DFT results

Within r2SCAN+rVV10, silver zinc tin sulfide (Ag2ZnSnS4) (#121) is found to have a volume per atom of 22.6 Å^3/atom.

Within r²SCAN, NaLaGeS4 (P21/m) is found to have a volume per atom of 24.6 Å^3/atom.